Formula	Case	Method	Remark	εxx^∞ (x ⊥ c)	ε∞,∥
wurtzite ZnO with Mg on 33.3% of the cation sites	stress-free, one quasi-random Zn32Mg16O48 cell	r²SCAN+rVV10	this method missed its lab check	3.66	3.73